Computed values

Co5IrPt6 in Immm by r²SCAN → bulk resistivity times mean free path along the axis where the product is largest 17.8 ×10⁻¹⁶ Ω m², current spin polarization 39 %
Y2Ir2ZnAl in Ibam by r²SCAN → bulk resistivity times mean free path along the axis where the product is largest 28.2 ×10⁻¹⁶ Ω m²
TiAlSi in Cmcm by r²SCAN → bulk resistivity times mean free path along the axis where the product is largest 27.9 ×10⁻¹⁶ Ω m²
Y4SiCBi in Cmcm by r²SCAN → bulk resistivity times mean free path along the axis where the product is largest 31.8 ×10⁻¹⁶ Ω m²
Er2Fe12P7 in Pm by r²SCAN → bulk resistivity times mean free path along the axis where the product is largest 52.6 ×10⁻¹⁶ Ω m², current spin polarization 18 %
Ba4CuGa4 in P42/nmc by r²SCAN → bulk resistivity times mean free path along the axis where the product is largest 110 ×10⁻¹⁶ Ω m², current spin polarization 44 %
MoCr2Ga in Ama2 by r²SCAN → bulk resistivity times mean free path along the axis where the product is largest 21.0 ×10⁻¹⁶ Ω m²
Y4Rh2CuGa in P4/mmm by r²SCAN → bulk resistivity times mean free path along the axis where the product is largest 13.1 ×10⁻¹⁶ Ω m²
V4CN in P2_1/c by r²SCAN → bulk resistivity times mean free path along the axis where the product is largest 12.7 ×10⁻¹⁶ Ω m²
Nb5B2Sb in I4/mcm by r²SCAN → bulk resistivity times mean free path along the axis where the product is largest 36.3 ×10⁻¹⁶ Ω m²
YNi2Zn4 in P4_2/mnm by r²SCAN → bulk resistivity times mean free path along the axis where the product is largest 14.8 ×10⁻¹⁶ Ω m²
Y2PdPt2 in P4/mbm by r²SCAN → bulk resistivity times mean free path along the axis where the product is largest 21.2 ×10⁻¹⁶ Ω m²